| compound | symmetry | theory | volume [Å3/atom] |
|---|---|---|---|
| monoclinic ordered Mo0.5W0.5Pt | C2/m | PET-OMAD-S (machine-learned potential) | 15.0 |